Computed values

ordered In0.8Ga0.2P0.8Sb0.2 in Imm2, (010)-oriented surface, slab thickness = 6.3 Å
functional: PBEsol
remark: doubtful
work function: 4.64 eV

InAu2Sb (indium gold antimonide) in R-3m, (11-20)-oriented surface, slab thickness = 6.3 Å
functional: PBEsol
remark: doubtful: the cell's symmetry or starting geometry may have kept it from a lower structure
work function: 4.76 eV

Co5Si in P4/mmm, (101) surface, 9.9 Å film
functional: mBEEF
work function: 4.50 eV

intermetallic PtZn3 in Pmmn, (100)-oriented surface, slab thickness = 8.7 Å
functional: OFR2
work function: 4.69 eV

Sc6RhAs2 (scandium rhodium arsenide) in P-62m, (10-10)-oriented surface, slab thickness = 19.0 Å
functional: HSE06
work function: 2.78 eV

intermetallic NbWMo, slab model of the (110) surface, ~8 Å thick ({10-10} of the parent hexagonal lattice), outermost W replaced by Ta
functional: optB88-vdW
work function: 4.05 eV

intermetallic Ca3Ag2Zn in Cmmm, (100)-oriented surface, slab thickness = 10.2 Å
functional: r2SCAN
work function: 2.77 eV

MnGaGe in I4/mmm, (001) surface, 23.0 Å film
functional: r2SCAN
remark: doubtful
work function: 4.91 eV